Calculations on Sr2Ni6Sn in C2/m with HSE06 yield a volume of 16.8 Å³/atom.
Calculations on La2CuSn6 in Amm2 with r²SCAN yield a volume of 27.1 Å³/atom.
With r²SCAN, we obtain for Zr4AlAs in P4/mcc a volume of 20.3 Å³/atom.
With PBEsol, we obtain for SrCd6Zn4 in P-6m2 a volume of 20.3 Å³/atom.